{"formula": "Zn6ZrY5", "sg": "Cmmm, no. 65", "xc": "DFT (r2SCAN)", "remark": "metallic, and in good metals electrons carry most of the heat", "K/μ": 1.89, "longitudinal speed of sound [km s⁻¹]": 4.54, "transverse speed of sound [km s⁻¹]": 2.53, "average sound velocity [km s⁻¹]": 2.81, "Debye temperature (ΘD) [K]": 300, "minimal lattice thermal conductivity (k_min) [W m-1 K-1]": 0.68}